formula	space group	case	functional	remark	result
orthorhombic WB	-	point defect Ti_W, site fraction 1/14	r2SCAN+SOC	-	density of states within about 0.4 eV of the Fermi level 0.350 states/eV per atom
Co5NiS8	I-4m2	neutral Co vacancy (6-fold site), 28-atom cell	HISS	-	density of states within about 0.4 eV of the Fermi level 0.173 states/eV per atom
AlSbSe4	C2/m	-	rVV10	doubtful: it relaxed to a cell whose proportions differ from the given one's by over 8%	density of states within about 0.4 eV of the Fermi level 0.498 states/eV per atom
titanium tantalum molybdenum carbide (Ti₂TaMoC₃)	P1̄	-	MS-PBEl	-	density of states within about 0.4 eV of the Fermi level 0.415 states/eV per atom
barium yttrium copper oxide (Ba₂YCu₄O₈)	Cmmm	point defect Co_Cu (site 1 of 2), 12.5% Co-doped	AM05	-	density of states within about 0.4 eV of the Fermi level 0.333 states/eV per atom; spin polarisation near the Fermi level -29.06 %; net spin moment of the cell 2.581 μB; largest spin moment on one atom 1.747 μB
CaCu4Si3	P4/mmm	-	LDA	-	density of states within about 0.4 eV of the Fermi level 0.366 states/eV per atom
zirconium nitride (Zr₅N₂)	P1̄	point defect Ti_Zr (site 2 of 3), site fraction 1/20	r2SCAN+SOC	-	density of states within about 0.4 eV of the Fermi level 0.633 states/eV per atom
Ba-Mg-Sn compound BaMg₂Sn₂	P4/nmm	-	HSE06	-	density of states within about 0.4 eV of the Fermi level 0.190 states/eV per atom
Ni6In2BiSb	P-6m2	neutral Sb-on-In antisite, 30-atom cell	PBEsol	-	density of states within about 0.4 eV of the Fermi level 0.586 states/eV per atom
MgScPt	Pnma	-	PBEsol	-	density of states within about 0.4 eV of the Fermi level 0.638 states/eV per atom
Rh-Pd-Cu compound RhPd₄Cu₅	P4/mmm	point defect Cu_Pd⁰ (site 1 of 2), 40 atoms/cell	r2SCAN	-	density of states within about 0.4 eV of the Fermi level 0.826 states/eV per atom; spin polarisation near the Fermi level -21.94 %; net spin moment of the cell 5.307 μB; largest spin moment on one atom 0.962 μB
titanium niobium nitride (TiNb₂N₃)	P6̄m2	point defect C_N (next to 6 Nb), site fraction 1/12	optB88-vdW	-	density of states within about 0.4 eV of the Fermi level 0.520 states/eV per atom
zirconium titanium nitride (ZrTi₃N)	Pm3̄m	point defect Ti_Zr⁰, 35 atoms/cell	LDA	-	density of states within about 0.4 eV of the Fermi level 0.990 states/eV per atom
tungsten titanium molybdenum silicide (W₂TiMoSi₄)	Pmm2	point defect As_Si (next to 4 Mo, 6 Si and 2 W), site fraction 1/16	r2SCAN+SOC	-	density of states within about 0.4 eV of the Fermi level 0.465 states/eV per atom
Y2PdAg	P4/mmm	neutral C interstitial, 32-atom cell	HISS	-	density of states within about 0.4 eV of the Fermi level 0.530 states/eV per atom
Ag3 Sb1 Te4	C2/m	point defect Ag_Te⁰ (next to 4 Ag and 2 Sb), 24 atoms/cell	HSE06	-	density of states within about 0.4 eV of the Fermi level 0.340 states/eV per atom
Au-Zn-Ga compound Au₂ZnGa₂	P6₃/mmc	point defect Cd_Au, site fraction 1/12	PBEsol	-	density of states within about 0.4 eV of the Fermi level 0.349 states/eV per atom
Ca-Pt-Zn-Sn compound Ca₂Pt₄ZnSn₃	C222	point defect In_Sn (4-fold site), site fraction 1/9	BEEF-vdW	-	density of states within about 0.4 eV of the Fermi level 0.496 states/eV per atom
Fe-Pt-Ni compound FePt₃Ni₂	Cmmm	point defect Ni_Fe⁰, 36 atoms/cell	r2SCAN	-	density of states within about 0.4 eV of the Fermi level 0.786 states/eV per atom; spin polarisation near the Fermi level -57.16 %; net spin moment of the cell 35.57 μB; largest spin moment on one atom 3.440 μB
Ta2Mo2C3	P-1	neutral Mo vacancy, 28-atom cell	HSE12s+SOC	-	density of states within about 0.4 eV of the Fermi level 0.318 states/eV per atom
Ba-Al compound Ba₅Al₆	P6̄m2	-	LDA	-	density of states within about 0.4 eV of the Fermi level 0.704 states/eV per atom
Hf-Zn-In compound Hf₄Zn₂In₅	P2/m	-	SOGGA11	-	density of states within about 0.4 eV of the Fermi level 0.444 states/eV per atom
SrCu3O4	Cmmm	-	PBEsol	-	density of states within about 0.4 eV of the Fermi level 0.333 states/eV per atom; spin polarisation near the Fermi level 4.03 %; largest spin moment on one atom 0.189 μB
Nb3CN2	Immm	neutral C-on-N antisite, 30-atom cell	WC	-	density of states within about 0.4 eV of the Fermi level 0.395 states/eV per atom